Calculated properties

Task: estimate the LDA result for GaCo$_4$Lu (space group F$\bar{4}$3m, no. 216).
Answer: DOS within ~0.2 eV of E$_F$ 1.386 states/eV per atom, degree of spin polarisation around E$_F$ -53.20 % and maximum local spin moment 0.728 μB

Task: estimate the PBEsol result for K2NaLiS2 (space group P-4m2).
Answer: electron effective mass 0.31 m_e